r2SCAN meta-GGA gives CGa2V4 (Fd-3m) a V 3d electron count per atom (filled states) of 3.9, a vanadium 3d band centre (filled states only, Fermi level at zero) of -1.98 eV, a Ga 4s electron count per atom (filled states) of 1.1, a gallium 4s band centre (filled states only, Fermi level at zero) of -7.26 eV, a Ga 4p electron count per atom (filled states) of 2.5 and a gallium 4p band centre (filled states only, Fermi level at zero) of -3.24 eV.